crystal  symmetry  system  theory  remark  ionization energy [eV]
brucite-type H2NiO2  -  freestanding sheet, 3L  DFT-HSE06  -  4.21
monoclinic BaNCSCl (010) surface  P2_1/m  t_film = 4.6 Å  LAK  -  6.77
trigonal K2TiF6 (10-10) surface  P-3m1  t_film = 19.8 Å  DFT-r2SCAN  -  7.84
SnBiSbTe4  R3m  sheet, 2 layers  DFT-PBE  doubtful  4.76
rhombohedral BN  -  freestanding sheet, 5L  PBE0@PBE  doubtful  6.51
monoclinic Ba2LaTaO6 (010) surface  C2/m  t_film = 9.1 Å  DFT-r2SCAN  -  5.25
alpha-Ga2O3 (0001) surface  R-3c  t_film = 4.5 Å  DFT-PBE  -  6.17
MoTe2  -  freestanding sheet  DFT-PBE  -  4.78
geversite (PtSb2)  -  (001) facet, t_film = 12.9 Å  DFT-r2SCAN  -  4.75
beta-Ge3N4  P63/m  (0001) surface, 7.7 Å film  HSE06@PBE  -  6.80
CuPt-ordered Ga2PAs (11-20) surface  R3m  t_film = 7.8 Å  SCAN  -  5.39
10H-PbI2  -  freestanding sheet, 2L  rev-vdW-DF2  -  6.44
Ga2SeS  -  Se-site As in a sheet, 1/8 substitution  DFT-PBE  -  5.72
SnSSe  P3m1  sheet, 3 layers  revTPSS  doubtful  6.01
hexagonal diamond Sn  P63/mmc  (0001) surface, 3.9 Å film, hydrogen-capped  DFT-PBE  -  4.97
Ga4Te2SeS  Pm  sheet, 2 layers  HSE06@PBE  doubtful  5.64
monoclinic BiSbSeTe2  C2/m  freestanding sheet, 2L  r2SCAN+D4  -  5.14
rhombohedral CNH6F  R3m  freestanding sheet, 2L  PBE+D3(BJ)  doubtful  7.78
monoclinic HfSnS4  P2/m  freestanding sheet, 2L  DFT (LDA)  -  6.73
AlAs  -  (110) film, about 12 Å thick, with P for the outermost As  rSCAN  -  5.69
β-Cu2HgI4 (101) surface  I-42m  t_film = 11.1 Å  DFT-PBE  -  5.28
MoSe2  -  sheet  DFT-PBEsol  -  5.39
monoclinic CoIrCl6  C2  freestanding sheet, 2L  rev-vdW-DF2  -  6.43
Sc3AlN4  C2/m  (010) surface, 7.7 Å film  DFT-PBEsol  -  3.49